The (001) surface of MnP-type PtGe in Pnma (9.2 Å film) was studied in DFT-LDA, where its work function Φ equals 4.91 eV.
the TiPtSi2 (100) surface in Pmn2_1 (8.0 Å thick film) was studied in LDA+SOC, where its calculated band gap Eg equals 0.00 eV.